DFT results

## molybdenum disilicide (MoSi2) [I4/mmm, no. 139], (001) cleavage through a layer of substitutional P on Si sites, C11b structure, 2.44 P per nm² or 1 per 4 primitive cells of the plane, charge-neutral cell, cleaved between atomic planes 1.33 Å apart, Si-terminated on both sides
PBEsol on rescaled r2SCAN geometries results
remark: not checked against measurements
change in relaxed ideal work of fracture per P atom (energy at the new surface minus that in the bulk, negative if embrittling): -0.90 eV
relaxed (W_sep − W_sep,pure)/W_sep,pure: -6.7 %
energy per unit cross-sectional area to cleave into two relaxed surfaces: 4.92 J/m²